When perovskite LaPdO3 is calculated with r2SCANh, the net magnetic moment is 0.1 μB/atom.